Calculated properties

WRh2Co, (100)-oriented slab, ~8 Å slab cut parallel to {0001} of the hexagonal parent structure, with Mo occupying the outermost Co sites / HSE06 / calculated bandgap energy: 0.00 eV
FrLuS2 [R-3m], (11-20) surface, 4.0 Å film / sX-LDA / calculated bandgap energy: 3.19 eV
monoclinic Mg2Nb2O7 [C2/m] / N12-SX / calculated bandgap energy: 5.29 eV
monoclinic ordered GaSe0.75S0.25 [Cm] / LDA / calculated bandgap energy: 0.92 eV
ZrRuIrRh [Pmmm] / PBEsol / calculated bandgap energy: 0.00 eV
rhombohedral Hf6Zn7(10-11) surface [R-3m], slab thickness = 4.4 Å / PBEsol / calculated bandgap energy: 0.00 eV
monoclinic ordered Pb2CdS1.5Se1.5(010) surface [C2/m], slab thickness = 18.5 Å / HSE06 / calculated bandgap energy: 1.04 eV
rhombohedral SrNiSi2(11-20) surface [R3m], slab thickness = 3.9 Å / HSE06 (remark: doubtful) / calculated bandgap energy: 0.30 eV